DFT results

formula & space group & system & theory & surface energy [J/m2] \\
\hline
chalcopyrite GaAlAs2 & I-42d & (102) surface, ending in GaAlAs2 over GaAlAs2 & DFT (r2SCAN) & 0.79 \\
ThBi2 & P4/nmm & (001) surface, ending in Bi over Th & r2SCAN+rVV10 & 0.76 \\
L12 Cu3Al & Pm-3m & (110) surface, ending in half a plane of Cu over CuAl & DFT (r2SCAN) & 1.73 \\
RbCON4H(010) surface & P-1 & Rb termination above O & DFT (r2SCAN) & 0.25 \\
HfO4V(001) surface & C2/m & O termination above O and HfV & r2SCAN+U & 0.94 \\
BaAu2 & P6/mmm & (10-10) surface, ending in Au over Ba & DFT (r2SCAN) & 0.73 \\
B12Cs2H12(331) surface & Fm-3 & H termination above half a layer of H, BH (out of B2H), H (out of BH), B (out of BH), B (out of B2H), B, CsH, half a layer of H, B, B, H and B & DFT (r2SCAN) & 0.10 \\
BaSn3(0001) surface & P6_3/mmc & BaSn3 termination above BaSn3 & DFT (r2SCAN) & 0.35 \\
B1 NY(210) surface & - & NY termination above NY & DFT (r2SCAN) & 1.72 \\
Ni2P2Y(103) surface & I4/mmm & Ni termination above P & DFT (r2SCAN) & 1.08 \\
BiMg2O6P(010) surface & Cmcm & 2 O termination above P & DFT (r2SCAN) & 1.28 \\
CFe2Si2Y2(100) surface & C2/m & half a layer of C termination above Y & DFT (r2SCAN) & 2.13 \\
MgMnSe2(001) surface & P-4m2 & half a layer of Mg termination above Se & r2SCAN+rVV10 & 0.88 \\
Al2BaGe2(103) surface & I4/mmm & Al termination above Ge & DFT (r2SCAN) & 0.56 \\
BaIn2S2Te2(011) surface & Cccm & Te termination above S & r2SCAN+rVV10 & 0.32 \\
HoZn2(001) surface & Imma & 2 Zn termination above Ho & DFT (r2SCAN) & 1.52 \\
CaRh4Sc3(01-12) surface & R-3m & half a layer of Sc termination above 2 Rh & DFT (r2SCAN) & 1.75 \\
BaCu2Si(0001) surface & R-3m & half a layer of Ba termination above Cu & DFT (r2SCAN) & 0.78 \\
BiO6TaTi(10-10) surface & P-31c & Ti (out of TiTa) termination above half a layer of O, half a layer of O, Ta (out of TiTa) and Bi2O4 & DFT (r2SCAN) & 0.95 \\
BCo6Zr2(111) surface & Fm-3m & ZrCo3 termination above B & DFT (r2SCAN) & 2.44 \\
LaNb3O9(10-1) surface & P2_1/m & 2 O termination above La and O & DFT (r2SCAN) & 1.00 \\
ClO4Sr2V(100) surface & Pbcm & Cl termination above Sr & DFT (r2SCAN) & 0.41 \\
BiCuPdS3(100) surface & P2_12_12_1 & Bi termination above half a layer of S, Bi, Cu, 2 Pd, Cu and 6 S & DFT (r2SCAN) & 0.47 \\
HfNTi2(010) surface & Cmmm & Ti termination above HfN & DFT (r2SCAN) & 2.63 \\